Simulation summary

DFT (r2SCAN) predicts that the (110) surface of zinc-blende InSb (space group F-43m) (11.5 Å film) has a calculated lowest direct band-gap energy E_dir of 0.875 eV. Measurements on bulk InSb (sphalerite, F-43m) find a band gap of 0.17 eV (300 K, direct). HSE06@PBE predicts that the (100) facet of ordered In0.5Ga0.5P (space group Pmn21) (thickness t = 6.0 Å) has a calculated lowest direct band-gap energy E_dir of 1.174 eV. As measured, bulk In0.5Ga0.5P (alloy, F-43m) has a band gap of 1.98 eV. HSE03 gives the (11-20) facet of Cd2 Cl1 P1 (space group P3m1) (thickness t = 8.6 Å) a calculated lowest direct band-gap energy E_dir of 1.461 eV. HSE06@PBE predicts that a two-dimensional crystal of H4 Mo1 N2 Si1 (space group Amm2) (thickness 1 layer) has a calculated lowest direct band-gap energy E_dir of 3.236 eV.